amorphous phase of InGaZnO4 (270 K/ps quench), O atom (bonded to 1 Ga and 2 Zn; 3.72 Å from the defect) at an O vacancy holding two H (charge +2; as one H on metal and a hydroxyl; the missing O was bonded to 2 In and 1 Ga; nearest metals Ga at 1.8 Å, In at 2.4 Å, Zn at 2.9 Å, In at 3.0 Å and In at 3.7 Å) | HSE06 on r²SCAN geometries (remark: such values missed their lab check; a learned potential made the glass) | ¹⁷O QCC (C_Q) 4.06 MHz